First-principles data

1. GaIn₄As₄Sb in Cm, (010) slab, thickness t = 6.5 Å: HSE calculated lowest direct bandgap 1.262 eV
2. HgAgRbTe₂ in C2/m, (100) slab, thickness t = 13.7 Å: HSE calculated lowest direct bandgap 1.093 eV
3. BeCsF₃ in P2₁2₁2₁, (001) slab, thickness t = 6.5 Å: TASK (remark: doubtful: the result may have an error that comes from the set-up or the analysis) calculated lowest direct bandgap 7.670 eV
4. LaBrI₂ in P2₁/m, (110) slab, thickness t = 11.6 Å: vdW-DF2 calculated lowest direct bandgap 2.001 eV
5. HgCdSSe in Pmn2₁, (100) slab, thickness t = 6.3 Å: GGA-PBEsol calculated lowest direct bandgap 1.510 eV
6. YAlN2 in Pna21, (010) surface, 10.5 Å film: sX-LDA calculated lowest direct bandgap 2.657 eV
7. CsLiI2 in P4/nmm, (001) surface, 10.5 Å film: r²SCAN calculated lowest direct bandgap 4.627 eV
8. ZnTe in P6₃mc: r²SCAN calculated lowest direct bandgap 1.815 eV [expt.: ZnTe (sphalerite, F-43m): band gap 2.2 eV]
9. K4InBr5 in I4/m, (001) surface, 13.1 Å film: GGA-PBEsol calculated lowest direct bandgap 3.423 eV
10. fergusonite LuNbO4 in C2/c, (010) surface, 10.8 Å film: HISS+SOC calculated lowest direct bandgap 5.896 eV
11. InGaSe2 in Pmm2, sheet, 2 layers: HISS calculated lowest direct bandgap 2.423 eV
12. LaYAsSb in R3m, (11-20) surface, 4.3 Å film: HSE12s calculated lowest direct bandgap 1.434 eV
13. TlPbBr3 in Cmcm, (100) surface, 8.7 Å film: r2SCAN+rVV10 calculated lowest direct bandgap 3.280 eV
14. AgH₃NBr in P2₁/m, (010) slab, thickness t = 5.9 Å: HISS calculated lowest direct bandgap 4.339 eV
15. InAsO₄ in I4₁/amd, (110) slab, thickness t = 9.7 Å: HSEsol calculated lowest direct bandgap 3.556 eV
16. AlGa₃As₂Sb₂ in Cm, (010) slab, thickness t = 10.5 Å: r²SCAN calculated lowest direct bandgap 0.840 eV
17. Ga₄BAs₄Sb in R3m, (112̄0) slab, thickness t = 3.9 Å: BEEF-vdW calculated lowest direct bandgap 1.601 eV
18. LiSrAs in Pnma: sX-LDA calculated lowest direct bandgap 1.354 eV
19. Mo₃WSe₄Te₄ in Cm, sheet, layer count 3: r2SCAN+D3(BJ)-ATM calculated lowest direct bandgap 0.170 eV
20. ZnHg₃Te₄ in R3m, (112̄0) slab, thickness t = 9.1 Å: HISS calculated lowest direct bandgap 1.778 eV
21. BaSiF6 in R-3m, (11-20) surface, 14.4 Å film: rMS-RPBEl calculated lowest direct bandgap 7.695 eV
22. SnPo in F4̄3m, (110) slab, thickness t = 7.6 Å: HSE calculated lowest direct bandgap 1.097 eV
23. Cu₂ScYO₄ in P3̄m1, (112̄0) slab, thickness t = 5.0 Å: HSE calculated lowest direct bandgap 3.229 eV
24. Ba₄PoI₄ in C2/m, (110) slab, thickness t = 9.2 Å: HSE calculated lowest direct bandgap 0.323 eV